First-principles data

[PBEsol on rescaled r²SCAN geometries] Al3Ti in I4/mmm, #139, bound Br–vacancy pair, with the vacancy on the Ti site,, Br coordination: 3 Ti + 9 Al, one Al shifted from Al site to Ti site, includes vacancy creation, reference states: gaseous Br2 for Br, pure element for removed Ti (remark: not checked against measurements): solution energy (without zero-point energy) = 3.12 eV, solution energy (with zero-point energy from r2SCAN) = 3.14 eV